Computed values

[r²SCAN] Bi₄Ta₆Nb₁₂O₁₃ (space group P4/mmm): Young's modulus = 205 GPa
[r²SCAN] Mg₄Ni₆Ge₂AsO₁₆ (space group C2/m): Young's modulus = 226 GPa
[r²SCAN] CsAgCuTaTe4 (space group Ama2): Young's modulus = 15 GPa
[r2SCAN+rVV10] Co₂Ge₃Te₃ (space group R-3): Young's modulus = 168 GPa
[r2SCAN+U] CsTaW₆SbO₂₄(NO₂) (space group P1): Young's modulus = 165 GPa
[r2SCAN+rVV10] BaSe2 (space group C2/c): Young's modulus = 34 GPa